{"compound": "HfZn3Ga3", "space_group": "R-3m", "system": "-1% biaxial strain in the (0001) plane", "method": "r²SCAN+SOC", "electronic DOS in a window of about ±0.2 eV centered on the Fermi energy [states/eV per atom]": 0.245, "strain energy [meV/atom]": 2.628, "mean in-plane normal stress in the tension-positive convention [GPa]": -2.449}
{"compound": "SrPb2As2", "space_group": "P-3m1, no. 164", "system": "same cell size and shape as SrCa2As2", "method": "DFT-LDA", "electronic DOS in a window of about ±0.2 eV centered on the Fermi energy [states/eV per atom]": 0.368}